DFT results

formula, symmetry, case, functional, E_surf [J m-2]
rhombohedral Fe2CoNi4(11-20) slab, "R3m, No. 160", 6.2 Å film, MEAM (force field), 2.12